{"formula": "Mo3Si", "sg": "Pm-3n", "case": "Be in an interstitial position", "xc": "optB86b-vdW on r2SCAN geometries", "remark": "not checked against measurements", "dissolution energy of Be, referenced to bulk Be [eV]": 4.35}
{"formula": "amorphous 1:3:6 indium-gallium-zinc oxide", "case": "Zn atom (bonded to 4 O at 1.94 to 2.05 Å) (the lower in coupling of 2 such), undefected host, quenched structure no. 7", "xc": "r2SCAN with semicore states", "remark": "such values missed their lab check; a learned potential made the glass", "electric quadrupole interaction constant C_Q(⁶⁷Zn) [MHz]": 9.9}
{"formula": "c-Si", "case": "vanadium in an interstitial position next to Au at a substitutional site, charge -1, spin 3/2, about C3v symmetry, nucleus: Si with 4 Si at 2.32 to 2.43 Å and 1 V at 2.49 Å, 2.49 Å from the atom with the most spin, mean of 3 alike", "xc": "PBEsol on HSE06 geometries", "remark": "sensitive to the k-mesh; the isotropic part lacks core polarization", "²⁹Si a_iso [MHz]": 7.04, "b(²⁹Si) (A∥ = a + 2b) [MHz]": 0.88}
{"formula": "fluorinated wurtzite ZnO(10-10) (F coverage 11.9 nm⁻²)", "case": "surface O atom (bonded to 2 Zn, and to Si of the adsorbate; 1.5 Å below the adsorbate-free surface's top heavy atom) beside reacted SiHCl3 (split into Cl2HSi (on O) and Cl (on Zn)), surface concentration Γ = 0.75 nm⁻²", "xc": "r2SCAN on r2SCAN+rVV10 geometries", "remark": "the surface is metastable, as it has a lower form; other products may be lower", "O Bader charge (ground state) [e]": -1.46, "q_Bader(O) with the core hole (hole charge included) [e]": -0.88}
{"formula": "CH3F* → CH3* + F* on Al/Cu-terminated η2-CuAl(001) (axes b < c < a)", "xc": "optB88-vdW//rev-vdW-DF2", "remark": "not checked against measurements", "reaction energy E_rxn, non-interacting separate adsorbates [eV]": -2.78}
{"formula": "4H-SiC", "case": "Mg replacing Si next to Ga replacing Si, polytype: 4H, defect charge: 0, total spin: 3/2, sites: hexagonal Si and quasi-cubic Si, approx. defect point group: Cs", "xc": "DFT-HSE06", "summed spin population Σρ(C) [electrons]": 2.76, "summed spin population Σρ(Ga) [electrons]": 0.01, "summed spin population Σρ(Mg) [electrons]": 0.15, "summed spin population Σρ(Si) [electrons]": 0.08}
{"formula": "amorphous SiO2 with 4.1 OH/nm²", "case": "loss peak (mostly the O-H stretch of OH bonded to Si) in the infrared difference spectrum (after less before, reacting groups only, field normal to the surface, 20 cm-1 line width) of the step O-H* + SiMe3(OMe) → O-SiMe2(OMe)* + CH4, simulation cell of 1.5 nm²", "xc": "r2SCAN+rVV10", "remark": "not checked against measurements; one small patch, and a learned potential made the glass; the product may have lower forms", "per-cell reduction in infrared intensity IIR, from peak height as a single-line equivalent [km/mol]": 110}
{"formula": "zinc blende ZnSe", "sg": "F-43m", "case": "In replacing Zn next to Cl replacing Se, charge state 0", "xc": "DFT-r2SCAN", "remark": "such values missed their lab check, which had only other elements", "defect-induced change in the 2p binding energy of one zinc atom 2.4 Å from the center of the defect (initial-state model, relative to the perfect crystal) [eV]": 0.00, "Zn 2p ΔBE (initial state, defective minus perfect crystal, 2-atom average at 3.0 Å from the defect center) [eV]": 0.12, "defect-induced change in the 3d binding energy of one selenium atom 3.4 Å from the center of the defect (initial-state model, relative to the perfect crystal) [eV]": -0.13, "Se 3d ΔBE (initial state, defective minus perfect crystal, 2-atom average at 3.9 Å from the defect center) [eV]": -0.16, "Se 3d ΔBE (initial state, defective minus perfect crystal, 2-atom average at 4.0 Å from the defect center) [eV]": 0.14, "defect-induced change in the 3d binding energy of one selenium atom 4.1 Å from the center of the defect (initial-state model, relative to the perfect crystal) [eV]": 0.02}
{"formula": "gaseous ZnMe(CH2tBu)", "case": "name: methyl(neopentyl)zinc", "xc": "binary-encounter-Bethe (BEB) theory on G0W0 levels//ωB97X-D3(BJ)", "remark": "this method missed its lab check", "maximum total EI cross section [Å²]": 21.1}
{"formula": "V_O near the amorphous-Al2O3/SnO(001) interface", "case": "depth 0.8 Å in a-Al2O3 from interface 2, 2-fold Al-coordinated site, EF = EV(SnO), O2 molecule as reference", "xc": "HISS", "remark": "one site in one model; not checked against measurements", "ΔEf, charge state +1 [eV]": 6.33, "ΔEf, charge state 0 [eV]": 6.09}
{"formula": "β-Ga2O3", "sg": "C2/m", "case": "Bi replacing Ga, oct. Ga site, uncharged, defect conc. 1E20/cm³, direction-averaged", "xc": "HSE06 (partly with r2SCAN force constants) + T-matrix and Boltzmann transport", "remark": "the same calculation in r2SCAN missed its lab check", "lattice thermal conductivity at room temperature with defect scattering from the mass difference only [W/mK]": 13.3, "lattice thermal conductivity at room temperature with defect scattering from force-constant changes only [W/mK]": 12.8}
{"formula": "the gas-phase ligand exchange MoI4 + BCl3 → MoClI3 + BCl2I", "xc": "r2SCAN-D4//ωB97X-D3(BJ)", "remark": "not checked against measurements", "enthalpy of the activated complex at 298 K relative to the separated-reactant asymptote (triplet route, elementary step 2 of 2) [kJ/mol]": 47.1}
{"formula": "single Cl atom inserted into amorphous Ru80P20", "case": "single model cell, deepest site, distances to Ru of 2.30, 2.30, 2.37, 2.37, 2.59, 2.93 Å", "xc": "DFT-r2SCAN", "remark": "a learned potential made the glass", "lowest of the three normal-mode frequencies of chlorine in a rigid host [cm^-1]": 286, "intermediate of the three vibrational eigenfrequencies of the Cl atom in a static host [cm^-1]": 295, "vibrational frequency ν_max of Cl (highest of 3 modes, fixed host) [cm^-1]": 311}
{"formula": "the reaction Mo(N(CH3)2)4* → Mo(N(CH3)2)3* + N(CH3)2* on Mo/Si-terminated tetragonal MoSi2(110)", "xc": "rev-vdW-DF2", "molybdenum-nitrogen distance in the activated complex (bond being broken) [Å]": 3.86, "magnitude of the imaginary frequency at the transition state in the rigid-slab approximation [cm^-1]": 205, "q_Bader(ads) at the TS [e]": -0.49, "zero-point energy correction to the forward activation energy [eV]": -0.05}
{"formula": "SrTiO3–CaTiO3 perovskite superlattice with (001) orientation", "case": "1 and 3 cation planes in turn, stress-free, space group Pmc21", "xc": "DFT-PBEsol", "remark": "not checked against measurements", "calculated energy gap [eV]": 2.42}
{"formula": "CH3CH(CH3)OH* decomposition to CH3CH(CH2)OH* and H* on the (110) face of molybdenum carrying 2.3 acetylacetonate groups per square nanometer", "case": "1.75 nm² cell, acac: acetylacetonate", "xc": "optB88-vdW//rev-vdW-DF2", "remark": "the same calculation in rev-vdW-DF2 missed its lab check on clean surfaces' barriers; the layer has a lower arrangement that the search missed", "activation energy from the adsorbed reactant [eV]": 1.02}